Calculated properties

Pt incorporated on the Pd sublattice (5-fold site) in rhombohedral MgPd₄Sn₂ in R-3m, rhombohedral (substitution level 1/16) was studied in r²SCAN+rVV10, where its substitutional energy equals 0.04 eV. Within hybrid DFT (HSE06), Pt incorporated on the Au sublattice in monoclinic AuSr₂Zn₅ in P2₁/m, monoclinic (substitution level 1/4) (remark: doubtful: it includes the strain energy of another functional's geometry) is found to have a substitutional energy of -0.45 eV. Within DFT (PBEsol), tetragonal CrMn₆Mo₃V₂ in I4mm, tetragonal is found to have a near-Fermi-level density of states (DOS, window half-width ≈ 0.4 eV) of 1.085 states/eV per atom and an enthalpy of mixing ΔH_mix from the P4/mmm end members VCr₂Mn₃ and VMo₂Mn₃ of 0.331 meV/atom. Co incorporated on the Fe sublattice in orthorhombic FeNZr₃ in Cmcm, orthorhombic (substitution level 1/6) was studied in DFT (PBEsol), where its near-Fermi-level density of states (DOS, window half-width ≈ 0.4 eV) equals 0.775 states/eV per atom, its spin polarization P close to the Fermi level equals -0.35 % and its total magnetic moment per cell equals 0.142 μB. Ga substituting for In (site 1 of 2) in KInCl3 in R3 (1 in 8) was studied in DFT (r2SCAN), where its unit-cell edge length a equals 7.547 Å, its cell length c equals 18.99 Å, its average nearest-neighbor distance at the 6-coordinate dopant site equals 3.001 Å and its per-atom volume change ΔV/V0 equals -1.474 %. monoclinic FrGaS₂ in C2/c, monoclinic was studied in PET-MAD-S 1.6 (machine-learned potential), where its frequency of the lowest Γ-point optical mode (negative values denote imaginary frequencies) equals 25.81 cm⁻¹. Within DFT (PBEsol), the (010) surface of Cs2PbSn2Te4 in C2/m (4.4 Å film) is found to have an electron affinity χ of 3.66 eV. Within DFT-LDA, a neutral In-on-Sb antisite defect (site 6 of 6) in monoclinic Al₄GaInSb₆ in Pm, monoclinic (48-atom host supercell, chemical potentials taken from the elemental phases) (remark: doubtful: it includes the strain energy of another functional's geometry) is found to have a formation energy E_f of 1.44 eV. Te incorporated on the S sublattice (next to 2 Hf) in orthorhombic HfS₄Sr₂ in Pbam, orthorhombic (substitution level 1/16) was studied in DFT (r2SCAN), where its calculated largest eigenvalue gap in the neighborhood of the Fermi level equals 1.694 eV and its calculated E_gap (HOMO-LUMO) equals 1.694 eV. monoclinic AlAs₂In₃N₂ (010) in Cm, monoclinic (5.5 Å thick) was studied in DFT (PBEsol), where its E_surf equals 0.61 J/m^2. Within sX-LDA, LuScO2 in R-3m is found to have a calculated bandgap of 0.00 eV. A (001) film of BaMgS₂ (ca. 9 Å thick, in the ordered crystal's own setting) was studied in WC, where its electron affinity χ equals 2.06 eV. orthorhombic Ba₃N₃Ta in Cmcm, orthorhombic was studied in hybrid DFT (HSE06), where its calculated density equals 6.495 g/cm³, its average nearest-neighbour interatomic distance equals 2.306 Å, its unit-cell edge length a equals 9.419 Å, its unit-cell parameter b equals 11.64 Å, its cell length c equals 5.920 Å and its mean bond length at the Ba site for 4-fold coordination equals 2.896 Å. tetragonal HfNiSi₂Ti (100) in I-4m2, tetragonal (3.8 Å thick) was studied in DFT (PBEsol), where its E_surf equals 1.77 J/m^2. Se incorporated on the S sublattice (site 1 of 2) in monoclinic Ga₃In₃S₂Te₄ in Cm, monoclinic (substitution level 1/6) was studied in r²SCAN+D4 (remark: doubtful: it includes the strain energy of another functional's geometry), where its substitutional energy equals 0.07 eV. MgMnBi2S4Br2 in C2/m was studied in PBEsol+U (remark: not the ground state), where its effective mass of electrons equals 0.39 mₑ. Sc substituting for V in MgVO3 in Cmcm (1 in 8) was studied in DFT (r2SCAN) (remark: doubtful: the cell's symmetry or starting geometry may have kept it from a lower structure), where its calculated largest eigenvalue gap in the neighborhood of the Fermi level equals 1.400 eV and its calculated E_gap (HOMO-LUMO) equals 0.000 eV. hexagonal IrLi₂Si₃ (10-10) in P6₃/mmc, hexagonal (4.3 Å thick) was studied in DFT (PBEsol), where its E_surf equals 1.03 J/m^2. monoclinic Ag₂Sr₂Zn in C2/m, monoclinic was studied in DFT (r2SCAN), where its θD from elastic constants equals 185.5 K. Within DFT (PBEsol), trigonal Co₃Fe (10-10) in P-3m1, trigonal (10.6 Å thick) (remark: doubtful) is found to have a total magnetic moment per atom of 1.41 Bohr magnetons per atom. Within HSE06+D3(BJ), a sheet of TiSTe in R-3m (3 layers) is found to have a near-Fermi-level density of states (DOS, window half-width ≈ 0.2 eV) of 0.248 states/eV per atom. Within r²SCAN+SOC, tetragonal AlScZr₂ in P4/mmm, tetragonal is found to have a near-Fermi-level density of states (DOS, window half-width ≈ 0.4 eV) of 0.956 states/eV per atom. tetragonal AuC₂Rb (110) in P4/mmm, tetragonal (9.5 Å thick) was studied in SCAN (remark: doubtful: it includes the strain energy of another functional's geometry), where its E_surf equals 0.16 J/m^2. Within hybrid DFT (HSE06), tetragonal BaGd₂O₅Pd (101) in P4/mbm, tetragonal (4.4 Å thick) is found to have a maximum spin magnetic moment on a single atom of 6.922 μB. A neutral Ga monovacancy in cubic GaNY₃ in Pm-3m, cubic (40-atom host supercell, chemical potentials taken from the elemental phases) was studied in revTPSS (remark: doubtful: it includes the strain energy of another functional's geometry), where its formation energy E_f equals 4.41 eV. Within DFT (PBEsol), monoclinic Li₄S₅SeSi₂ in Cm, monoclinic is found to have a formation energy from the elements of -1.04 eV/atom. triclinic AlGaMgSSe₂Te in P1, triclinic was studied in DFT (r2SCAN), where its polycrystalline shear modulus in the Voigt-Reuss-Hill approximation equals 20.64 GPa, its VRH Young's modulus equals 52.47 GPa, its enthalpy of mixing ΔH_mix from the P1 end members MgGaAlSe₃Te and MgGaAlS₃Te equals 2.089 meV/atom, its ν_VRH equals 0.271, its polycrystalline longitudinal elastic wave velocity vl equals 4.083 km s⁻¹ and its isotropic aggregate VS equals 2.289 km s⁻¹. Within rVV10, Ni incorporated on the Cr sublattice (site 2 of 2) in orthorhombic C₄Cr₂MoW in Pmm2, orthorhombic (substitution level 1/8) (remark: doubtful: it includes the strain energy of another functional's geometry) is found to have a substitutional energy of 2.29 eV. tetragonal Cu₂IrNi (110) in P4mm, tetragonal (3.7 Å thick) was studied in HSE12s (remark: doubtful), where its work function Φ equals 4.82 eV. tetragonal RhSn₄ in I4₁/acd, tetragonal was studied in hybrid DFT (HSE06) (remark: doubtful: it includes the strain energy of another functional's geometry), where its formation energy from the elements equals -0.31 eV/atom. monoclinic HfO₈Ti₂Zr in P2, monoclinic was studied in SevenNet-0 (machine-learned potential), where its average volume per atom equals 10.8 Å³/atom. P incorporated on the Se sublattice (site 4 of 6) in trigonal S₄Se₆Sn₄Zr in P3m1, trigonal (substitution level 1/18) was studied in r²SCAN+D3(BJ)-ATM, where its substitutional energy equals 2.10 eV.